crystal; symmetry; theory; computed E_g [eV]
zirconium gallium carbide Zr₃GaC; Pm3̄m; r²SCAN; 0.00